Within DFT-r2SCAN, an O atom (bonded to 1 Ga and 2 Zn at 1.81 to 1.92 Å) (the lower in coupling of 2 such) in amorphous gallium zinc oxide with an atomic Ga:Zn ratio of 1:5 (quenched sample no. 6, free of defects) (remark: such values missed their lab check; a learned potential made the glass) is found to have a ¹⁷O C_Q of 4.20 MHz and an EFG asymmetry parameter η of 0.71.